Calculated properties

According to HSE06 on r²SCAN geometries, an O atom (bonded to 1 In, 1 Ga and 2 Zn at 1.89 to 2.38 Å) in amorphous In-Ga-Zn-O (In:Ga:Zn = 1:1:4) (pristine structure from quench run 3) (remark: such values missed their lab check; a learned potential made the glass) has a quadrupole coupling C_Q of ¹⁷O of 3.00 MHz.

At the LAK on r²SCAN geometries level, an O atom (bonded to 2 In and 1 Ga; 3.94 Å from the defect) at an O vacancy holding one H (charge +1; as H on metal; the missing O was bonded to 3 In; nearest metals In at 2.2 Å, In at 2.2 Å, In at 3.0 Å, Zn at 3.2 Å and In at 3.7 Å) in reduced-density amorphous InGaZnO4 (ρ = 4.75 g cm⁻³) (remark: such values missed their lab check; a learned potential made the glass) shows a quadrupole coupling C_Q of ¹⁷O of 3.88 MHz.

According to LAK on r²SCAN geometries, an O atom (bonded to 1 In and 2 Ga; 2.75 Å from the defect) at an O vacancy holding two H (charge 0; as two H on metals; the missing O was bonded to 1 In, 2 Ga and 1 Zn; nearest metals Ga at 1.8 Å, Ga at 2.1 Å, In at 2.1 Å, Zn at 2.6 Å and Zn at 3.6 Å) in amorphous In-Ga-Zn oxide (In:Ga:Zn = 1:2:1) (remark: such values missed their lab check; a learned potential made the glass) has a quadrupole coupling C_Q of ¹⁷O of 5.74 MHz.

According to r²SCAN with semicore states, an O atom (bonded to 3 In at 2.05 to 2.14 Å) in amorphous In-Ga-Zn-O (In:Ga:Zn = 4:1:1) (pristine structure from quench run 4) (remark: such values missed their lab check; a learned potential made the glass) has a quadrupole coupling C_Q of ¹⁷O of 2.16 MHz.

At the LAK on r²SCAN geometries level, an O atom (bonded to 4 Ga; 2.91 Å from the defect) at interstitial H (charge +1; as a hydroxyl; nearest metals Ga at 2.3 Å, Ga at 2.6 Å, Ga at 2.7 Å, Ga at 2.8 Å and Ga at 2.9 Å) in am-Ga2O3 (remark: such values missed their lab check; a learned potential made the glass; includes a lasting rearrangement of the glass) shows a quadrupole coupling C_Q of ¹⁷O of 1.90 MHz.

At the HSE06 on r²SCAN geometries level, an O atom (bonded to 1 Ga and 2 Zn; 3.48 Å from the defect) at interstitial H (charge +1; as a hydroxyl; nearest metals Zn at 2.4 Å, Ga at 2.5 Å, In at 2.7 Å, Zn at 2.8 Å and Ga at 3.1 Å) in amorphous In-Ga-Zn-O (In:Ga:Zn = 2:1:1) (remark: such values missed their lab check; a learned potential made the glass) shows a quadrupole coupling C_Q of ¹⁷O of 4.47 MHz.

According to r²SCAN with semicore states, an O atom (bonded to 2 Ga and 1 Zn at 1.87 to 1.99 Å) in amorphous ternary oxide containing gallium and zinc in a mole ratio of 1 to 1 (pristine structure from quench run 1) (remark: such values missed their lab check; a learned potential made the glass) has a quadrupole coupling C_Q of ¹⁷O of -4.96 MHz.

According to DFT (r2SCAN), an O atom (bonded to 1 In and 3 Zn; 2.51 Å from the defect) at interstitial H (charge -1; as H on metal; nearest metals Zn at 1.7 Å, Zn at 1.7 Å, Zn at 1.8 Å, In at 2.9 Å and Zn at 3.3 Å) in amorphous In-Ga-Zn-O (In:Ga:Zn = 5:1:6) (remark: such values missed their lab check; a learned potential made the glass; usually not the lowest form at this charge; includes a lasting rearrangement of the glass) has a quadrupole coupling C_Q of ¹⁷O of 2.79 MHz and a field-gradient asymmetry η of 0.80.

According to r²SCAN with semicore states, an O atom (bonded to 1 In, 1 Ga and 2 Zn at 1.94 to 2.19 Å) in amorphous In-Ga-Zn oxide (In:Ga:Zn = 3:1:2) (defect-free, quenched sample 2) (remark: such values missed their lab check; a learned potential made the glass) has a quadrupole coupling C_Q of ¹⁷O of -3.57 MHz.

According to LAK on r²SCAN geometries, an O atom (bonded to 1 In and 3 Zn; 2.77 Å from the defect) at interstitial H (charge +1; as a hydroxyl; nearest metals Zn at 2.5 Å, Zn at 2.5 Å, Zn at 2.6 Å, Zn at 2.6 Å and Zn at 2.6 Å) in amorphous In-Zn oxide (In:Zn = 1:3) (remark: such values missed their lab check; a learned potential made the glass; includes a lasting rearrangement of the glass; the sign means little, as η is near 1) has a quadrupole coupling C_Q of ¹⁷O of -1.74 MHz.

According to DFT (r2SCAN), an O atom (bonded to 3 In and 1 Ga at 1.85 to 2.37 Å) in amorphous In-Ga-Zn-O (In:Ga:Zn = 1:1:2) (pristine structure from quench run 3) (remark: such values missed their lab check; a learned potential made the glass) has a quadrupole coupling C_Q of ¹⁷O of -3.27 MHz and a field-gradient asymmetry η of 0.46.

At the LAK on r²SCAN geometries level, an O atom (bonded to 1 In and 3 Zn; 3.53 Å from the defect) at interstitial H (charge -1; as H on metal; nearest metals Zn at 1.7 Å, Zn at 1.9 Å, Zn at 2.3 Å, Zn at 2.6 Å and Zn at 3.1 Å) in amorphous ternary oxide containing indium and zinc in a mole ratio of 1 to 5 (remark: such values missed their lab check; a learned potential made the glass; usually not the lowest form at this charge) shows a quadrupole coupling C_Q of ¹⁷O of -1.84 MHz.

According to LAK on r²SCAN geometries, an O atom (bonded to 3 In at 2.06 to 2.14 Å) in amorphous In-Ga-Zn-O (In:Ga:Zn = 2:2:1) (pristine structure from quench run 1) (remark: such values missed their lab check; a learned potential made the glass) has a quadrupole coupling C_Q of ¹⁷O of 4.61 MHz.

At the DFT (r2SCAN) level, an O atom (bonded to 2 In and 1 Ga; 3.66 Å from the defect) at an O vacancy (charge +2; the missing O was bonded to 2 In and 2 Ga; nearest metals In at 2.1 Å, Ga at 2.4 Å, Ga at 2.5 Å, In at 2.5 Å and Ga at 3.6 Å) in amorphous ternary oxide containing indium and gallium in a mole ratio of 1 to 2 (remark: such values missed their lab check; a learned potential made the glass) shows a quadrupole coupling C_Q of ¹⁷O of 3.64 MHz and a field-gradient asymmetry η of 0.71.

At the DFT (r2SCAN) level, an O atom (bonded to 2 In and 1 Ga; to 3 In and 1 Ga without the defect; 2.74 Å from the defect) at interstitial H (charge -1; as a hydroxyl; nearest metals Ga at 2.4 Å, Ga at 2.5 Å, In at 2.7 Å, Ga at 2.8 Å and In at 3.0 Å) in amorphous In-Ga oxide (In:Ga = 3:1) (remark: such values missed their lab check; a learned potential made the glass; it may ionize in a larger cell; metals trap two of the electrons, and in HSE06 such forms are almost never as stable as charge +1; includes a lasting rearrangement of the glass) shows a quadrupole coupling C_Q of ¹⁷O of -3.77 MHz and a field-gradient asymmetry η of 0.74.

According to LAK on r²SCAN geometries, an O atom (bonded to 1 In and 2 Ga; 2.85 Å from the defect) at interstitial H (charge -1; as H on metal; nearest metals Ga at 1.8 Å, In at 2.0 Å, Ga at 2.8 Å, Ga at 3.0 Å and Ga at 3.2 Å) in amorphous In-Ga-Zn-O (In:Ga:Zn = 2:3:1) (remark: such values missed their lab check; a learned potential made the glass; usually not the lowest form at this charge) has a quadrupole coupling C_Q of ¹⁷O of 6.00 MHz.

According to LAK on r²SCAN geometries, an O atom (bonded to 3 Ga; 3.33 Å from the defect) at interstitial H (charge +1; as a hydroxyl; nearest metals Ga at 2.3 Å, Ga at 2.4 Å, Ga at 2.5 Å, Ga at 2.8 Å and Ga at 3.4 Å) in amorphous ternary oxide containing indium and gallium in a mole ratio of 1 to 5 (remark: such values missed their lab check; a learned potential made the glass; includes a lasting rearrangement of the glass) has a quadrupole coupling C_Q of ¹⁷O of 4.88 MHz.

According to LAK on r²SCAN geometries, an O atom (bonded to 3 Ga at 1.80 to 1.99 Å) in amorphous ternary oxide containing indium and gallium in a mole ratio of 1 to 1 (pristine structure from quench run 1) (remark: such values missed their lab check; a learned potential made the glass) has a quadrupole coupling C_Q of ¹⁷O of 4.84 MHz.

According to HSE06 on r²SCAN geometries, an O atom (bonded to 2 In and 2 Zn; 3.82 Å from the defect) at interstitial H (charge -1; as a hydroxyl; nearest metals Zn at 2.4 Å, Zn at 2.6 Å, Zn at 2.7 Å, Zn at 2.7 Å and Zn at 2.9 Å) in amorphous ternary oxide containing indium and zinc in a mole ratio of 1 to 1 (remark: such values missed their lab check; a learned potential made the glass; it may ionize in a larger cell; metals trap two of the electrons, and in HSE06 such forms are almost never as stable as charge +1; includes a lasting rearrangement of the glass) has a quadrupole coupling C_Q of ¹⁷O of -1.39 MHz.

According to LAK on r²SCAN geometries, an O atom (bonded to 3 In and 1 Zn; 3.27 Å from the defect) at an O vacancy holding one H (charge +1; as H on metal; the missing O was bonded to 4 In and 1 Zn; nearest metals Zn at 1.9 Å, In at 2.4 Å, In at 2.6 Å, In at 2.8 Å and In at 2.8 Å) in amorphous ternary oxide containing indium and zinc in a mole ratio of 5 to 1 (remark: such values missed their lab check; a learned potential made the glass) has a quadrupole coupling C_Q of ¹⁷O of -1.55 MHz.

At the LAK on r²SCAN geometries level, an O atom (neighbours Ga at 1.83 Å (which has 5 O), In at 2.10 Å (5 O), In at 2.16 Å (4 O); 3.34 Å from the defect) at an O vacancy (charge 0; the missing O was bonded to 3 In and 1 Zn; nearest metals In at 1.7 Å, In at 1.8 Å, In at 2.7 Å, Zn at 2.7 Å and In at 3.6 Å) in amorphous In-Ga-Zn oxide (In:Ga:Zn = 5:1:3) (remark: such values missed their lab check; a learned potential made the glass; the sign means little, as η is near 1) shows a quadrupole coupling C_Q of ¹⁷O of 3.88 MHz and a field-gradient asymmetry η of 0.92.